DFT results

| Compound | Space group | Theory | Result |
|---|---|---|---|
| La₃Mg₇Rh₄ intermetallic | C2/m, No. 12 | r2SCAN meta-GGA | 450 nm reflectance 56 %; 550 nm reflectance 56 %; 633 nm reflectance 58 %; 650 nm reflectance 59 % |
| elpasolite Rb₂NaYF₆ | - | r2SCAN shifted to the HSE06 gap | long-wavelength refractive index 1.44; electronic dielectric constant 2.06; refractive index n (λ = 589 nm) 1.44; V_d 98; direct absorption edge (α = 1 μm⁻¹) 9.00 eV; computed absorption onset relative to the band gap 0.15 eV |
| ScInGa₂ intermetallic | P4/mmm, No. 123 | r2SCAN meta-GGA | average Bader volume of Sc 11.9 Å3; average Bader volume of In 22.3 Å3; average Bader volume of Ga 20.6 Å3 |
| Zn₂PaI₈ (zinc protactinium iodide) | C2/m, No. 12 | r2SCAN+rVV10 | heat of formation -0.82 eV/atom |
| Eu₃Al₂Ge₄ (europium aluminum germanide) | C2/m, No. 12 | r2SCAN meta-GGA | C44 35.2 GPa; C55 32.7 GPa; C66 57.7 GPa; C15 0.9 GPa; C25 -3.8 GPa; C35 -6.2 GPa |
| K₂MgPb intermetallic | Cmcm, No. 63 | r2SCAN meta-GGA | closest Mg–Pb contact distance 2.83 Å; closest K–Pb contact distance 3.81 Å |
| Sc6Ru5Cu | Immm | r2SCAN meta-GGA | heat of formation -0.56 eV/atom |
| Ni15PtZn4 | P4/mmm | r2SCAN meta-GGA | average Bader charge of Ni -0.04 e; average Bader charge of Pt -0.64 e; average Bader charge of Zn 0.31 e |